DFT results

Within DFT (PBEsol), hexagonal ordered CaHgSi0.5Ge0.5 in #187 is found to have a second-order elastic constant C33 of 52.73 GPa, a second-order elastic constant C44 of 30.56 GPa, a Poisson's ratio (Hill) of 0.248, a polycrystalline P-wave velocity of 3.711 km/s, a shear sound speed (polycrystalline) of 2.148 km/s and a Debye temperature Θ_D from the average sound velocity of 249.4 K.
tetragonal SrSiP2 in #122 was studied in HISS, where its second-order elastic constant C33 equals 58.95 GPa, its second-order elastic constant C44 equals 32.00 GPa, its highest zone-center phonon frequency of the computed cell equals 519.0 1/cm, its Poisson's ratio (Hill) equals 0.297, its polycrystalline P-wave velocity equals 5.628 km/s and its shear sound speed (polycrystalline) equals 3.024 km/s.
Within DFT (PBEsol), rhombohedral BAlN2 in #160 is found to have a second-order elastic constant C33 of 685.4 GPa, a second-order elastic constant C44 of 116.2 GPa, a Poisson's ratio (Hill) of 0.262, a H_V (empirical estimate) of 21.85 GPa, a polycrystalline P-wave velocity of 11.58 km/s and a shear sound speed (polycrystalline) of 6.574 km/s.
tetragonal Rb5NaO2Te in #123 was studied in HISS, where its second-order elastic constant C33 equals 28.59 GPa, its second-order elastic constant C44 equals 5.26 GPa, its Poisson's ratio (Hill) equals 0.333, its polycrystalline P-wave velocity equals 3.042 km/s, its shear sound speed (polycrystalline) equals 1.520 km/s and its Debye temperature Θ_D from the average sound velocity equals 155.0 K.
Within DFT (PBEsol), trigonal LaPt2PdSi2 in #164 is found to have a second-order elastic constant C33 of 183.2 GPa, a second-order elastic constant C44 of 55.84 GPa, a Drude plasma energy ħω_p averaged over directions of 4.692 eV, a bare in-plane plasma frequency ω_p,ab of 5.601 eV, a ħω_p,c of 1.823 eV and a product of resistivity and electron mean free path, averaged over directions of 16.47 10⁻¹⁶ Ω m².
tetragonal ordered Ta1.5Nb0.5Cr in #123 was studied in DFT (PBEsol), where its second-order elastic constant C33 equals 303.1 GPa, its second-order elastic constant C44 equals 37.36 GPa, its Poisson's ratio (Hill) equals 0.397, its polycrystalline P-wave velocity equals 4.607 km/s, its shear sound speed (polycrystalline) equals 1.907 km/s and its Debye temperature Θ_D from the average sound velocity equals 258.0 K.
tetragonal CaAuZn2Pb in #107 was studied in DFT (PBEsol), where its second-order elastic constant C33 equals 90.56 GPa, its second-order elastic constant C44 equals 22.42 GPa and its Poisson's ratio (Hill) equals 0.388.
Within rVV10, rhombohedral Pt3STe5 in #146 is found to have a second-order elastic constant C33 of 44.92 GPa, a second-order elastic constant C44 of 23.81 GPa, a highest zone-center phonon frequency of the computed cell of 225.8 1/cm and a Poisson's ratio (Hill) of 0.274.
Within DFT (PBEsol), hexagonal ordered Zr2NTe0.5Se0.5 in #187 is found to have a second-order elastic constant C33 of 285.3 GPa, a second-order elastic constant C44 of 109.0 GPa, a Poisson's ratio (Hill) of 0.260, a polycrystalline P-wave velocity of 6.076 km/s, a shear sound speed (polycrystalline) of 3.462 km/s and a Debye temperature Θ_D from the average sound velocity of 451.7 K.
Within DFT (PBEsol), tetragonal ordered Y2Mg0.5Zn0.5 in #123 is found to have a second-order elastic constant C33 of 51.31 GPa, a second-order elastic constant C44 of 35.53 GPa, a Poisson's ratio (Hill) of 0.285, a polycrystalline P-wave velocity of 4.064 km/s, a shear sound speed (polycrystalline) of 2.228 km/s and a Debye temperature Θ_D from the average sound velocity of 247.7 K.
Within DFT (PBEsol), tetragonal ZrW2Mo5 in #139 is found to have a second-order elastic constant C33 of 443.3 GPa, a second-order elastic constant C44 of 94.22 GPa, a Poisson's ratio (Hill) of 0.311, a polycrystalline P-wave velocity of 5.757 km/s, a shear sound speed (polycrystalline) of 3.014 km/s and a Debye temperature Θ_D from the average sound velocity of 398.8 K.
Within DFT (PBEsol), tetragonal V3W2Al in #123 is found to have a second-order elastic constant C33 of 323.3 GPa, a second-order elastic constant C44 of 73.65 GPa, a Drude plasma energy ħω_p averaged over directions of 3.307 eV, a bare in-plane plasma frequency ω_p,ab of 3.474 eV, a ħω_p,c of 2.946 eV and a product of resistivity and electron mean free path, averaged over directions of 14.78 10⁻¹⁶ Ω m².
Within DFT (PBEsol), tetragonal Ru2CuAl3 in #123 is found to have a second-order elastic constant C33 of 319.1 GPa, a second-order elastic constant C44 of 107.1 GPa, a Poisson's ratio (Hill) of 0.255, a polycrystalline P-wave velocity of 6.675 km/s, a shear sound speed (polycrystalline) of 3.829 km/s and a Debye temperature Θ_D from the average sound velocity of 537.0 K.
rhombohedral PbGe3Si2N8 in #160 was studied in DFT (PBEsol), where its second-order elastic constant C33 equals 469.0 GPa, its second-order elastic constant C44 equals 113.7 GPa, its Poisson's ratio (Hill) equals 0.256, its polycrystalline P-wave velocity equals 7.652 km/s, its shear sound speed (polycrystalline) equals 4.384 km/s and its Debye temperature Θ_D from the average sound velocity equals 668.2 K.
Within hybrid DFT (HSE06), hexagonal Zr3In in #194 is found to have a second-order elastic constant C33 of 203.8 GPa, a second-order elastic constant C44 of 49.32 GPa, a Poisson's ratio (Hill) of 0.291, a polycrystalline P-wave velocity of 4.831 km/s, a shear sound speed (polycrystalline) of 2.621 km/s and a Debye temperature Θ_D from the average sound velocity of 308.8 K.
ZnGa6SnN8 in P-42m was studied in DFT (PBEsol), where its second-order elastic constant C33 equals 238.3 GPa, its second-order elastic constant C44 equals 131.4 GPa, its Poisson's ratio (Hill) equals 0.278, its polycrystalline P-wave velocity equals 6.917 km/s, its shear sound speed (polycrystalline) equals 3.836 km/s and its Debye temperature Θ_D from the average sound velocity equals 557.3 K.
Within DFT (PBEsol), hexagonal Sc2CAs in #194 is found to have a second-order elastic constant C33 of 229.5 GPa, a second-order elastic constant C44 of 80.54 GPa, a Poisson's ratio (Hill) of 0.262, a polycrystalline P-wave velocity of 6.739 km/s, a shear sound speed (polycrystalline) of 3.829 km/s and a Debye temperature Θ_D from the average sound velocity of 505.0 K.
tetragonal CaCu2SiP in #107 was studied in DFT (PBEsol), where its second-order elastic constant C33 equals 211.2 GPa, its second-order elastic constant C44 equals 82.58 GPa, its Drude plasma energy ħω_p averaged over directions equals 4.688 eV, its bare in-plane plasma frequency ω_p,ab equals 4.863 eV, its ħω_p,c equals 4.317 eV and its product of resistivity and electron mean free path, averaged over directions equals 18.07 10⁻¹⁶ Ω m².
Within DFT (PBEsol), tetragonal LaTa2Ge2 in #139 is found to have a second-order elastic constant C33 of 226.9 GPa, a second-order elastic constant C44 of 98.90 GPa, a Drude plasma energy ħω_p averaged over directions of 3.846 eV, a bare in-plane plasma frequency ω_p,ab of 4.312 eV, a ħω_p,c of 2.681 eV and a product of resistivity and electron mean free path, averaged over directions of 19.46 10⁻¹⁶ Ω m².
Within DFT (PBEsol), rhombohedral ordered Ga1.5Al0.5PBi in #160 is found to have a second-order elastic constant C33 of 108.3 GPa, a second-order elastic constant C44 of 23.98 GPa, a Poisson's ratio (Hill) of 0.296, a polycrystalline P-wave velocity of 3.949 km/s, a shear sound speed (polycrystalline) of 2.126 km/s and a Debye temperature Θ_D from the average sound velocity of 239.6 K.
Within DFT (PBEsol), tetragonal La2RuCuC in #123 is found to have a second-order elastic constant C33 of 354.3 GPa, a second-order elastic constant C44 of 14.32 GPa, a Drude plasma energy ħω_p averaged over directions of 4.343 eV, a bare in-plane plasma frequency ω_p,ab of 3.772 eV, a ħω_p,c of 5.303 eV and a product of resistivity and electron mean free path, averaged over directions of 14.75 10⁻¹⁶ Ω m².
Within DFT (PBEsol), hexagonal V4ZnInN2 in #187 is found to have a second-order elastic constant C33 of 294.2 GPa, a second-order elastic constant C44 of 107.7 GPa, a Poisson's ratio (Hill) of 0.249, a polycrystalline P-wave velocity of 6.700 km/s, a shear sound speed (polycrystalline) of 3.874 km/s and a Debye temperature Θ_D from the average sound velocity of 558.4 K.
CsCaCO3F in P-6m2 was studied in DFT (PBEsol), where its second-order elastic constant C33 equals 87.04 GPa, its second-order elastic constant C44 equals 17.63 GPa, its Poisson's ratio (Hill) equals 0.329, its polycrystalline P-wave velocity equals 4.628 km/s, its shear sound speed (polycrystalline) equals 2.338 km/s and its Debye temperature Θ_D from the average sound velocity equals 310.7 K.
Within BLYP, tetragonal BaPtCd3 in #107 is found to have a second-order elastic constant C33 of 67.79 GPa, a second-order elastic constant C44 of 21.18 GPa, a Poisson's ratio (Hill) of 0.338, a polycrystalline P-wave velocity of 3.058 km/s, a shear sound speed (polycrystalline) of 1.513 km/s and a Debye temperature Θ_D from the average sound velocity of 167.3 K.
trigonal Sn3SSe5 in #156 was studied in rVV10, where its second-order elastic constant C33 equals 32.56 GPa, its second-order elastic constant C44 equals 9.11 GPa and its Poisson's ratio (Hill) equals 0.288.
Within DFT (PBEsol), LaGaF6 in R-3 is found to have a second-order elastic constant C33 of 35.27 GPa, a second-order elastic constant C44 of 16.74 GPa, a Poisson's ratio (Hill) of -0.201, a polycrystalline P-wave velocity of 2.490 km/s, a shear sound speed (polycrystalline) of 1.902 km/s and a Debye temperature Θ_D from the average sound velocity of 231.4 K.
tetragonal V3W2 in #139 was studied in DFT (PBEsol), where its second-order elastic constant C33 equals 364.0 GPa, its second-order elastic constant C44 equals 33.34 GPa, its Poisson's ratio (Hill) equals 0.403, its polycrystalline P-wave velocity equals 5.027 km/s, its shear sound speed (polycrystalline) equals 2.025 km/s and its Debye temperature Θ_D from the average sound velocity equals 283.7 K.
Within DFT (PBEsol), trigonal ScCo2ZnGe2 in #164 is found to have a second-order elastic constant C33 of 174.9 GPa, a second-order elastic constant C44 of 66.08 GPa, a Drude plasma energy ħω_p averaged over directions of 4.141 eV, a bare in-plane plasma frequency ω_p,ab of 4.518 eV, a ħω_p,c of 3.258 eV and a product of resistivity and electron mean free path, averaged over directions of 12.44 10⁻¹⁶ Ω m².
rhombohedral PdHgF6 in #148 was studied in DFT (PBEsol), where its second-order elastic constant C33 equals 52.77 GPa, its second-order elastic constant C44 equals 21.45 GPa, its Poisson's ratio (Hill) equals 0.313, its polycrystalline P-wave velocity equals 2.595 km/s, its shear sound speed (polycrystalline) equals 1.353 km/s and its Debye temperature Θ_D from the average sound velocity equals 186.8 K.
Y3Au2Ga in P4/mmm was studied in HSE12s+SOC, where its second-order elastic constant C33 equals 123.4 GPa, its second-order elastic constant C44 equals 46.66 GPa, its Poisson's ratio (Hill) equals 0.289, its polycrystalline P-wave velocity equals 3.899 km/s, its shear sound speed (polycrystalline) equals 2.122 km/s and its Debye temperature Θ_D from the average sound velocity equals 247.3 K.
tetragonal WNi6In in #123 was studied in DFT (PBEsol), where its second-order elastic constant C33 equals 289.9 GPa, its second-order elastic constant C44 equals 107.5 GPa, its Poisson's ratio (Hill) equals 0.313, its polycrystalline P-wave velocity equals 5.460 km/s, its shear sound speed (polycrystalline) equals 2.849 km/s and its Debye temperature Θ_D from the average sound velocity equals 414.6 K.
rhombohedral ordered Sr0.5Ca0.5Te in #166 was studied in DFT (PBEsol), where its second-order elastic constant C33 equals 60.38 GPa, its second-order elastic constant C44 equals 31.24 GPa, its Poisson's ratio (Hill) equals 0.245, its polycrystalline P-wave velocity equals 3.825 km/s, its shear sound speed (polycrystalline) equals 2.222 km/s and its Debye temperature Θ_D from the average sound velocity equals 227.4 K.